{"formula": "MnPd14Sn", "sg": "P4/mmm, no. 123", "xc": "DFT (r2SCAN)", "ρλ figure of merit along the worst transport axis [×10⁻¹⁶ Ω m²]": 11.7, "transport spin polarization Pt [%]": 5}
{"formula": "Hf2CuSi", "sg": "P21/m, no. 11", "xc": "DFT (r2SCAN)", "ρλ figure of merit along the worst transport axis [×10⁻¹⁶ Ω m²]": 23.1}
{"formula": "YbPdZn", "sg": "Pnma, no. 62", "xc": "DFT (r2SCAN)", "ρλ figure of merit along the worst transport axis [×10⁻¹⁶ Ω m²]": 19.2}
{"formula": "Ni3Rh2", "sg": "Immm, no. 71", "xc": "DFT (r2SCAN)", "ρλ figure of merit along the worst transport axis [×10⁻¹⁶ Ω m²]": 9.31, "transport spin polarization Pt [%]": 14}
{"formula": "Sc3Zr2Bi3", "sg": "P63/mcm, no. 193", "xc": "DFT (r2SCAN)", "ρλ figure of merit along the worst transport axis [×10⁻¹⁶ Ω m²]": 33.6}
{"formula": "NdPd2As2", "sg": "I4/mmm, no. 139", "xc": "DFT (r2SCAN)", "ρλ figure of merit along the worst transport axis [×10⁻¹⁶ Ω m²]": 20.9}
{"formula": "Sc6FeCo5", "sg": "Immm, no. 71", "xc": "DFT (r2SCAN)", "ρλ figure of merit along the worst transport axis [×10⁻¹⁶ Ω m²]": 24.6}
{"formula": "Ca2RhHfO6", "sg": "P21/c, no. 14", "xc": "DFT (r2SCAN)", "ρλ figure of merit along the worst transport axis [×10⁻¹⁶ Ω m²]": 517, "transport spin polarization Pt [%]": -100}
{"formula": "Ti3PtZn2", "sg": "P4mm, no. 99", "xc": "DFT (r2SCAN)", "ρλ figure of merit along the worst transport axis [×10⁻¹⁶ Ω m²]": 141}
{"formula": "Sc3Zr5N8", "sg": "R-3m, no. 166", "xc": "DFT (r2SCAN)", "ρλ figure of merit along the worst transport axis [×10⁻¹⁶ Ω m²]": 11.4}
{"formula": "Sc3Hf2NbN6", "sg": "C2/m", "xc": "DFT (r2SCAN)", "ρλ figure of merit along the worst transport axis [×10⁻¹⁶ Ω m²]": 14.8}
{"formula": "BaYPdTe3", "sg": "Cmcm, no. 63", "xc": "r2SCAN+rVV10", "ρλ figure of merit along the worst transport axis [×10⁻¹⁶ Ω m²]": 61.4}
{"formula": "Pr2Zn6Ge3", "sg": "P-62m, no. 189", "xc": "DFT (r2SCAN)", "ρλ figure of merit along the worst transport axis [×10⁻¹⁶ Ω m²]": 83.4}
{"formula": "LaZrNi8B2", "sg": "P6/mmm, no. 191", "xc": "DFT (r2SCAN)", "ρλ figure of merit along the worst transport axis [×10⁻¹⁶ Ω m²]": 23.7}
{"formula": "Rb3Y2HfS6", "sg": "C2/m, no. 12", "xc": "r2SCAN+rVV10", "ρλ figure of merit along the worst transport axis [×10⁻¹⁶ Ω m²]": 87.5}
{"formula": "orthorhombic Pd2Sn", "xc": "DFT (r2SCAN)", "ρλ figure of merit along the worst transport axis [×10⁻¹⁶ Ω m²]": 18.2}